DFT results

formula & space group & case & theory & remark & result \\
\hline
α-cristobalite SiO2(101) surface with 4.9 single silanol groups per nm² & - & band of the O-H stretch of weakly hydrogen-bonded OH bonded to Si (the higher in wavenumber of 2 such; 4 modes per cell) at the reacting site after the step O-H* + MoOCl4 → O-MoOCl3* + HCl, cell area 1.6 nm² & r²SCAN+rVV10 & such values missed their lab check in r2SCAN+rVV10; the product may have lower forms & intensity-weighted band center in the harmonic approximation 3749 cm^-1; harmonic wavenumber after deuteration (H → D) 2731 cm^-1 \\
H/Si(100)-(2×1) at 1 ML coverage (one H on each dimerized Si) & - & band of the Hf-N stretch of N bonded to two C and Hf (mixed with the rock of CH3 bonded to C; skeletal bend at N bonded to two C and Hf; 3 modes per cell) at the reacting site after the step Si-H* + Hf(NEtMe)4 → Si-Hf(NEtMe)3* + HNEtMe, cell area 1.2 nm² & r²SCAN+rVV10 & the product may have lower forms & intensity-weighted band center in the harmonic approximation 580 cm^-1; harmonic wavenumber after deuteration (H → D) 504 cm^-1 \\
H-passivated 4H-SiC(000-1) with single-bilayer steps & - & band of the bend of SiH bonded to three C (2 modes per cell) at the reacting site before the step SiH2(g) + H* → SiH3* (at a surface Si atom at a step's edge; with very narrow terraces), cell area 2.6 nm² & DFT (PBEsol) & less sure, as it couples to atoms that were held & intensity-weighted band center in the harmonic approximation 764 cm^-1 \\
o-hafnia & Pca21 & H_i–C_O pair, charge -3, at a 4-fold site of O, C1 symmetry, local vibrational mode: the 2nd highest of 4 & HSE06 at r²SCAN's lattice & - & harmonic vibrational wavenumber 1299 cm^-1 \\
hydroxylated α-Al2O3(0001) slab bearing 15.3 bridging OH per square nanometer of surface & - & band of the C-C stretch of CH3 bonded to C (one mode per cell) at the reacting site after the step O-H* + Hf(MeCp)2Me(OMe) → O-Hf(MeCp)2(OMe)* + CH4, cell area 1.4 nm² & DFT (PBEsol) & such values missed their lab check in r2SCAN+rVV10; the product may have lower forms & ω_harm 630 cm^-1 \\
β-Si3N4 & P63/m & P on Si's site next to P on Si's site, charge -2, C1 symmetry, local vibrational mode: the highest of 4 found about its light atoms, mainly a stretch of N-P & RPBE at r²SCAN's lattice & further local modes may be missing & harmonic vibrational wavenumber 1263 cm^-1 \\